cubic ordered ZnSe0.25S0.75 in P-43m, #215, Na replacing Zn (NaZn), chemically ordered alloy; r2SCAN with HSE06 band edges (remark: a further charge may be stable; this method missed its lab check); highest stable charge: 0.00 e; lowest stable charge: -1 e
wurtzite AlN in P6_3mc, #186, native N interstitial (N_i), q = 0, point group Cs; r2SCAN meta-GGA; bond length N-N (at the defect): 1.378 Å; net spin moment: 1 μB
m-HfO2, C–Lu defect pair (CO–LuHf), charge +2, spin 1/2, on the O site with 3 Hf at a mean 2.08 Å, about C1 symmetry, nucleus: C with 2 O at 1.37 to 1.41 Å, 2 Hf at 2.30 to 2.50 Å and 1 Lu at 2.65 Å, part of the defect and with the most spin; DD-PBE0 on HSE06 geometries; isotropic ¹³C hyperfine coupling a: 79.4 MHz; axial ¹³C hyperfine coupling b (A∥ = a + 2b): 58.9 MHz; net spin on the atom (in its Voronoi cell): 0.537 electrons
cubic AlP in F-43m, #216, pure shear stress on the (111) plane in the [-1-12] direction; r2SCAN meta-GGA (remark: past the first instability in r2SCAN); stiffness of the softest long-wavelength acoustic wave (at 28% shear strain): -0.2 GPa; stiffness of the softest long-wavelength acoustic wave (at 31.5% shear strain): -5.6 GPa
monoclinic ZrO2 in P21/c, Ti on Zr's site next to a vacancy of O, charge 0, spin 1, on the O site with 3 Zr at a mean 2.09 Å, about C1 symmetry; DD-PBE0 on HSE06 geometries; net spin on all the O atoms: 0.35 electrons; net spin on all the Ti atoms: 1.24 electrons; net spin on all the Zr atoms: 0.40 electrons
Ga-Zn-O in the amorphous phase (Ga:Zn at. ratio 1:5), Zn atom (bonded to 4 O; 3.09 Å from the defect) at interstitial H (charge +1; as a hydroxyl; nearest metals Ga at 2.4 Å, Zn at 2.4 Å, Zn at 2.5 Å, Ga at 2.6 Å and Zn at 2.7 Å); r2SCAN meta-GGA (remark: not checked against measurements; a learned potential made the glass; without the cell's charged background, about 0.2 eV higher per unit of positive charge; with the core hole its sign may differ); initial-state Zn 1s binding-energy shift (relative to its element's mean in the defect-free film): -0.08 eV; initial-state Zn 1s binding-energy shift (relative to the same atom without the defect): 0.04 eV
hexagonal La2O3 in P-3m1, Sn on La's site, net spin 0 μB at charge +1 and 1 μB at charge 0, in a metastable form at charge +1; HISS (remark: one charge is never the lowest (negative U); the host also self-traps holes; such values missed their lab check); vertical emission energy if radiative (hole capture at charge 0): 2.03 eV; vertical photoionization energy (hole release from charge +1): 5.07 eV
first intermediate in the aqueous cleavage of the Si-O bond of Si(OH)2-O in the ring Si(OH)2O(SiH2O)3 (a cluster model of SiO2) by two HF, 3 further explicit waters, etchant at 1 mol/L, its parts already together, associative path; at this point: adduct; ωB97M-V/SMD//B3LYP-D4; Si-O Wiberg bond order (bond to the leaving group): 0.50; intrinsic atomic orbital charge on the central Si: 1.91 e; intrinsic atomic orbital charge on the leaving O: -0.99 e; Si-F Wiberg bond order (new bond): 0.49
In-Ga-O in the amorphous phase (In:Ga at. ratio 2:1), O atom (bonded to 2 In and 2 Ga; to 1 In and 2 Ga without the defect; 2.94 Å from the defect) at an O vacancy holding one H (charge +1; as H on metal; the missing O was bonded to 2 In and 2 Ga; nearest metals Ga at 1.8 Å, Ga at 2.6 Å, In at 2.7 Å, Ga at 3.5 Å and Ga at 3.5 Å); HSE06 on r2SCAN geometries (remark: such values missed their lab check; a learned potential made the glass; includes a lasting rearrangement of the glass); quadrupole coupling C_Q of ¹⁷O: -2.27 MHz
gas-phase protolysis MgCp2 + CH3OH → Mg(CH3O)Cp + CpH; PW6B95-D3(BJ)//ωB97X-D3(BJ) (remark: the same calculation in ωB97M-V missed its lab check on activation energies; the saddle lies below the separated products); activation enthalpy at 298 K (from separated reactants, singlet path): 21.2 kJ/mol
2H-phase MoTe2 (P63/mmc) with 1% I-for-Te substitution (dopant concentration 2.6×10²⁰ cm⁻³), periodically doped bulk layered solid, neutral dopants, cell held at the pristine r2SCAN+rVV10 size and shape, no spin-orbit interaction; LAK on r2SCAN+rVV10 geometries (remark: the same calculation in HSE06 missed its lab check); optical effective mass (undoped host with as many electrons in rigid bands): 0.571 m_e; unscreened plasma energy (undoped host with as many electrons in rigid bands): 0.792 eV
silicon–hydrogen bond cleavage in SiH2(OH)-H by HF under aqueous conditions, plus 3 explicit H2O, etchant conc. 1 M, proceeding associatively; ωB97M-V/SMD//B3LYP-D4 (remark: this method missed its lab check); Gibbs energy barrier at 25 °C (largest rise from the reactants or any minimum reached first): 64.2 kJ/mol; log10 of the Eyring rate per bond in s⁻¹ (25 °C, 1 mol/L of etchant): 1.5; log10 of the second-order Eyring rate constant per bond in L mol⁻¹ s⁻¹ (25 °C, dilute limit): 1.5